First-principles data

Q: What does DFT (r2SCAN) give for sigma-5 (310)[001] symmetric tilt grain boundary in fcc Cu with Al impurity (one solute atom per 0.81 nm²) (remark: not checked against measurements)?
A: The segregation energy to the free surface, referenced to a substitutional solute in bulk Cu, most favourable site on either fracture surface (negative favours segregation) is -0.06 eV.

Task: estimate the r2SCAN ΔSCF on r2SCAN+rVV10 geometries result for an N atom (bonded to H and 2 C, and to Si of the surface; donating an H bond to N) of intact adsorbed HNMe2 on amorphous Si3N4 with 4.3 NH2 and 4.3 NH per nm² (coverage 0.86 per nm²) (remark: not checked against measurements; one small patch, and a learned potential made the glass; the surface is metastable, as it has a lower form).
Answer: core-level N 1s binding-energy shift (relative to N bonded to H and 2 C in gaseous HNMe2) -0.78 eV, initial-state part of the N 1s shift (relative to N bonded to H and 2 C in gaseous HNMe2) 1.07 eV and final-state (screening) part of the N 1s shift (relative to N bonded to H and 2 C in gaseous HNMe2) -1.85 eV

Task: estimate the ωB97M-V/SMD//B3LYP-D4 with no outer waters result for [MoO<sub>2</sub>(C<sub>6</sub>H<sub>6</sub>O<sub>7</sub>)(OH)]⁻(aq) (distorted octahedral, singlet, ligand bound by 1 alcohol O and 2 carboxyl O, protonated at carboxyl O ×2; ligand, in any protonation state: citrate).
Answer: HOMO energy -10.112 eV, E(LUMO) (may correspond to a diffuse state) 0.318 eV, gas-to-solution transfer energy (continuum solvent model) -268.1 kJ mol⁻¹ and total dipole moment (COM origin) 6.92 D

Task: estimate the transition-state theory with Eckart tunneling on PW6B95-D3(BJ)//ωB97X-D3(BJ) result for the gas-phase reaction Hf(CH3)2Cp2 + Si(OH)(OSiH3)3 → Hf(CH3)Cp2(OH) + Si(CH3)(OSiH3)3 (second reactant: a molecular model of a lone silanol; surface modeled: silica) (remark: not checked against measurements).
Answer: log10 of the high-pressure-limit rate constant (cm³ molecule⁻¹ s⁻¹) at 100 °C -25.3, log10 of the high-pressure-limit rate constant (cm³ molecule⁻¹ s⁻¹) at 200 °C -24.1, log10 of the high-pressure-limit rate constant (cm³ molecule⁻¹ s⁻¹) at 300 °C -23.2 and log10 of the high-pressure-limit rate constant (cm³ molecule⁻¹ s⁻¹) at 400 °C -22.6

Q: What does DFT (r2SCAN) give for a Zn atom (bonded to 4 O; 3.69 Å from the defect) at an O vacancy holding one H (charge +1; as H on metal; the missing O was bonded to 3 In and 1 Zn; nearest metals In at 2.1 Å, In at 2.1 Å, In at 2.5 Å, Zn at 2.7 Å and Ga at 3.1 Å) in amorphous InGaZnO4 (cooled at 3 K/ps) (remark: such values missed their lab check; a learned potential made the glass)?
A: The C_Q (e²qQ/h) of ⁶⁷Zn is 18.4 MHz and the electric-field-gradient (EFG) asymmetry η is 0.63.

Q: What does ωB97M-V//r2SCAN+rVV10 give for the reaction Al(CH3)3* → Al vacancy + Al(CH3)3(g) at a top Al atom (originally bonded to 4 F and 2 O) on AlOF (amorphous) (in a rebuilt form of the surface, 1.39 nm² cell) (remark: not checked against measurements; a state may be metastable; one site of one small amorphous model)?
A: The ΔE<sub>des</sub> of the etch product is 2.29 eV.

Q: What does HSE06//r2SCAN+rVV10 give for the removal of one surface atom as NH3(g) on HF/GaN(10-10) (6.1 molecules nm⁻² adsorbed on the clean surface) (0.99 nm² cell) (remark: not checked against measurements; an upper bound)?
A: The lowest-energy removal cost among the sites examined, any ligands taken off the surface is 5.54 eV.

Q: What does DFT (r2SCAN) give for a complex of a silicon atom occupying a hafnium lattice site and an yttrium atom occupying a hafnium lattice site in m-hafnium oxide (charge -1, C1 symmetry, local vibrational mode: the 3rd highest of 3, mainly a stretch of O-Si) (remark: the structure may be metastable in r2SCAN; may lie within the host's longitudinal optical band)?
A: The fraction of the mode's kinetic energy on one O atom 1.66 Å from the defect Si atom is 0.59, the fractional contribution of the defect's silicon atom to the kinetic energy of the mode is 0.19, the fraction of the mode's kinetic energy on one O atom 1.64 Å from the defect Si atom is 0.06 and the fraction of the mode's kinetic energy on one O atom 1.71 Å from the defect Si atom is 0.05.

Q: What does r2SCAN+rVV10 give for the reaction PH3(g) → PH2* + H* (dissociative adsorption) at the two atoms of one dimer (bare Si and bare Si) on clean Si(001)-2×1, with one Sn atom in the nearest like top site that isn't bonded to the site (2.36 nm² cell) (remark: this method missed its lab check on barriers; the adsorbed state is at another site)?
A: The E<sub>a</sub> from the adsorbed state is 0.89 eV.

Task: estimate the r2SCAN+rVV10 result for 3-atom Sn nanocluster on adsorbate-free beta-Mo<sub>2</sub>N(001) (lowest form found, unreacted with the surface) (remark: this method missed its lab check; the slab's magnetism may be an artefact).
Answer: per-atom dissociation energy of the supported cluster into isolated adatoms -0.17 eV, energy to remove one atom from the cluster as an isolated adatom 0.12 eV and average binding energy per atom of the supported cluster, free-atom reference (positive = bound) 4.33 eV

Q: What does transition-state theory on optB88-vdW//r2SCAN+rVV10 give for H2O adsorbed on a full inhibitor layer of benzaldehyde (bound by benzaldehyde → C7H5O* + ½ H2; 2.5 per nm²) on bare Ru(0001) (1.57 nm² cell) (remark: r2SCAN+rVV10 missed its lab check on layers' densities and losses; includes a rearrangement of the surface)?
A: The Arrhenius E<sub>a</sub> for molecular desorption at 250 °C is 0.51 eV, the log10 of the molecular desorption rate constant in s⁻¹ at 150 °C is 11.2 and the log10 of the molecular desorption rate constant in s⁻¹ at 250 °C is 12.4.

Q: What does DFT (r2SCAN) give for Cl at the Mo(110)/TaN(0001) coincidence interface with N-terminated WC-type TaN (substituting for Mo 1.4 Å from the interface plane, one solute atom per 1.05 nm², matched at 15:14 surface cells, rotated by 0.4°, TaN strained by 1.4% and -0.7%) (remark: not checked against measurements; an idealized interface, with no sites tried inside the TaN)?
A: The segregation energy relative to a substitutional site in bulk Mo (negative = favorable segregation) is -1.23 eV.